Crystal & Symmetry & System & Theory & Remark & Surface energy [J/m²] \\
\hline
tetragonal K$_2$CdGeO$_4$(100) slab & I$\bar{4}$, #82 & 14.7 Å thick film & vdW-DF2 & doubtful: it includes the strain energy of another functional's geometry & 0.59 \\